DFT-LDA run on ordered BeHg2Te0.5Se2.5 (space group Cm) (remark: doubtful: it includes the strain energy of another functional's geometry) finished: mixing enthalpy with respect to Cmc21 BeHg2Te3 and Cmc21 BeHg2Se3 = 12.12 meV per atom